Hg3AsS4Cl [P63mc, hexagonal] / r2SCAN+rVV10 / V/N 24 Å^3/atom